Simulation summary

## monoclinic VSnS2Se2 in Pm, freestanding sheet, 2 layers thick
PBE+D3(BJ) results
mean distance to the closest neighbouring atom: 2.451 Å
separation of the outermost nuclei along the surface normal: 8.755 Å
mean interlayer distance: 5.771 Å

## Heusler TiFe2Sn (110) in Fm-3m, 4.2 Å slab
PBEsol results
remark: doubtful
mean distance to the closest neighbouring atom: 2.320 Å
vertical distance between the film's topmost and bottommost nuclei: 2.830 Å
shortest interatomic distance d_min: 2.229 Å

## TiNbC in P3m1, (11-20) surface, 4.6 Å film
PBEsol results
mean distance to the closest neighbouring atom: 2.036 Å
vertical distance between the film's topmost and bottommost nuclei: 2.951 Å
shortest interatomic distance d_min: 2.004 Å

## hexagonal MoPI in P63mc, freestanding sheet, layer number N = 1
PBE+D3(BJ) results
mean distance to the closest neighbouring atom: 2.555 Å
separation of the outermost nuclei along the surface normal: 3.455 Å
lattice parameter a: 3.405 Å

## monoclinic NbAs2 (010) in C2/m, 5.1 Å slab
PBE results
mean distance to the closest neighbouring atom: 2.602 Å
vertical distance between the film's topmost and bottommost nuclei: 3.601 Å
shortest interatomic distance d_min: 2.533 Å

## monoclinic W3ReS6Se2 in Cm, freestanding sheet, 2 layers thick
PBE+D3(BJ) results
mean distance to the closest neighbouring atom: 2.425 Å
separation of the outermost nuclei along the surface normal: 9.562 Å
mean interlayer distance: 6.170 Å

## trigonal Ti3SnSe8 in P-3m1, freestanding sheet, layer number N = 1
PBE+D3(BJ) results
mean distance to the closest neighbouring atom: 2.580 Å
separation of the outermost nuclei along the surface normal: 3.147 Å
lattice parameter a: 7.207 Å

## tetragonal LaAlO3 (100) in I4/mcm, 8.1 Å slab
PBE results
mean distance to the closest neighbouring atom: 1.976 Å
vertical distance between the film's topmost and bottommost nuclei: 7.394 Å
shortest interatomic distance d_min: 1.829 Å

## InGa2Al2Sb5 in Imm2, (100) surface, 6.7 Å film
PBE results
mean distance to the closest neighbouring atom: 2.701 Å
vertical distance between the film's topmost and bottommost nuclei: 5.190 Å
shortest interatomic distance d_min: 2.666 Å

## monoclinic Ti3CrN4 (010) in C2/m, 5.9 Å slab
PBEsol results
mean distance to the closest neighbouring atom: 1.966 Å
vertical distance between the film's topmost and bottommost nuclei: 4.412 Å
shortest interatomic distance d_min: 1.922 Å

## NbPS in Immm, (001) surface, 11.9 Å film
PBEsol results
mean distance to the closest neighbouring atom: 2.436 Å
vertical distance between the film's topmost and bottommost nuclei: 10.62 Å
shortest interatomic distance d_min: 2.245 Å

## In2SeS in Cm, sheet, 2 layers
r2SCAN+D3(BJ) results
mean distance to the closest neighbouring atom: 2.580 Å
separation of the outermost nuclei along the surface normal: 7.851 Å
mean interlayer distance: 4.697 Å

## rhombohedral ordered AlP0.75Sb0.25 (11-20) in R3m, 8.0 Å slab
PBEsol results
mean distance to the closest neighbouring atom: 2.377 Å
vertical distance between the film's topmost and bottommost nuclei: 7.341 Å
shortest interatomic distance d_min: 2.322 Å

## trigonal Fe2Si (10-10) in P-3m1, 10.1 Å slab
PBEsol results
mean distance to the closest neighbouring atom: 2.342 Å
vertical distance between the film's topmost and bottommost nuclei: 8.994 Å
shortest interatomic distance d_min: 2.318 Å

## trigonal Ni2GaAl2 (11-20) in P3m1, 8.0 Å slab
PBEsol results
mean distance to the closest neighbouring atom: 2.390 Å
vertical distance between the film's topmost and bottommost nuclei: 6.123 Å
shortest interatomic distance d_min: 2.353 Å

## tetragonal ordered PbS0.8Se0.2 (110) in I4/mmm, 8.8 Å slab
LDA results
mean distance to the closest neighbouring atom: 2.859 Å
vertical distance between the film's topmost and bottommost nuclei: 5.962 Å
shortest interatomic distance d_min: 2.821 Å